compound & space group & case & method & result \\
\hline
BrCl₅Cs₂Ge & I4mm, no. 107 & - & mBEEF & average volume per atom 33 Å³ per atom \\
BePb₃S₂Se₂ & R3m, no. 160 & - & DFT (r2SCAN) & heat of formation -0.5 eV per atom \\
B2 NiMn & Pm-3m & +2% uniaxial strain along [001] & DFT (r2SCAN) & N(E) within ~0.2 eV of E_F 0.484 states/eV per atom; average electron speed at the Fermi level 4.443 10⁵ m/s; degree of spin polarisation around E_F -33.28 %; largest local magnetic moment (spin contribution) 3.864 Bohr magnetons; energy relative to the unstrained structure 1.089 meV/atom; uniaxial stress (+ tensile, − compressive) 0.893 GPa \\
ZrTiCo2 & Fm-3m & -2.4% biaxial strain in the (111) plane, other dimensions held & DFT (LDA) & calculated band gap 0.0 eV \\